Simulation summary

Crystal & Space group & System & Method & Remark & Result \\
\hline
TeO2 & Fdd2 & +4.5% shear strain between [100] and [010] & PBEsol & doubtful: it relaxed to a cell whose proportions differ from the given one's by over 8% & ΔE vs. the undeformed cell 9.776 meV atom⁻¹; σ$_{shear}$ 4.501 GPa \\
BaRh$_{2}$GeP & I4mm & - & optB88-vdW & - & N(E) within ~0.2 eV of E$_{F}$ 0.434 states/eV per atom \\
magnesium mercury zinc sulfide (Mg$_{3}$Hg$_{2}$ZnS$_{6}$) & P3m1 & - & PBEsol & without LO-TO splitting & top zone-centre optical mode 396 cm⁻¹ \\
barium gallium oxide (Ba$_{3}$GaO$_{5}$) & I4/mcm & - & PBEsol & - & Debye temperature from elastic constants 301.9 K \\
lanthanum molybdenum nitride (LaMoN$_{3}$) & P2$_{1}$/m & - & revTPSS & - & calculated energy band gap 1.5 eV \\
indium gallium aluminum antimonide (InGaAlSb$_{3}$) & Cm & - & AM05 & doubtful: it includes the strain energy of another functional's geometry & mixing energy relative to Ga$_{2}$AlSb$_{3}$ and In$_{2}$AlSb$_{3}$ in the Cm structure 4.464 meV atom⁻¹ \\
L21 MnFe$_{2}$Si & - & sheared by +2.4% between the [110] and [001] axes & PBEsol & - & lowest zone-centre optic mode frequency (negative when imaginary) 244.7 cm⁻¹ \\
Mg2STe & P3m1 & +2.25% biaxial strain in the (0001) plane & PBEsol & - & lowest zone-centre optic mode frequency (negative when imaginary) 63.79 cm⁻¹ \\